{"formula": "ZnHgSeTe", "sg": "R3m, rhombohedral", "case": "neutral mercury vacancy (next to 3 Se and 1 Te), calculated in a cell of 32 atoms", "xc": "HSE06", "calculated maximum bandgap in the neighbourhood of the Fermi energy [eV]": 0.948, "calculated electronic gap between occupied and empty levels [eV]": 0.000}
{"formula": "AgPdF6", "sg": "P-1, triclinic", "case": "fluorine-site chlorine (site 1 of 6), 1-in-36 replacement", "xc": "LDA", "remark": "doubtful: the average over energy may be far from the value at the Fermi level itself, and can even change the other way", "average DOS within approximately ±0.4 eV of the Fermi level [states/eV per atom]": 0.597}
{"formula": "SnGaAg14", "sg": "Amm2, orthorhombic", "case": "neutral silver vacancy (site 6 of 7), calculated in a cell of 32 atoms", "xc": "HSE06", "average DOS within approximately ±0.4 eV of the Fermi level [states/eV per atom]": 0.244}
{"formula": "zirconium monosulfide", "sg": "I41md, tetragonal", "xc": "GFN1-xTB (tight binding)", "remark": "doubtful: the gap is so narrow that the bands may be crossed or inverted", "calculated band gap Eg [eV]": 0.1, "expt.": "ZrS (NaCl type, Fm-3m): band gap = 0 eV (a metal, no gap)"}
{"formula": "V3Nb2Cr2", "sg": "C2/m", "xc": "PBEsol", "average DOS within approximately ±0.4 eV of the Fermi level [states/eV per atom]": 1.172, "largest normal-mode wavenumber at the simulation cell's Brillouin-zone center [cm⁻¹]": 300.2}
{"formula": "ZnCo6Ti5", "sg": "Immm, orthorhombic", "xc": "PET-OMat-S (machine-learned potential)", "Voigt–Reuss–Hill shear modulus [GPa]": 66.17, "E_VRH [GPa]": 173.5, "Poisson's ratio (Hill)": 0.311, "longitudinal wave speed cL in a polycrystal [km/s]": 5.855, "polycrystalline shear wave velocity [km/s]": 3.066, "Debye temperature from elastic constants [K]": 434.9}
{"formula": "WSb2S", "sg": "C2/m", "xc": "PBEsol", "average DOS within approximately ±0.2 eV of the Fermi level [states/eV per atom]": 0.157}
{"formula": "Cu5Ta", "sg": "P4/mmm, tetragonal", "xc": "HSE06", "calculated band gap Eg [eV]": 0.0}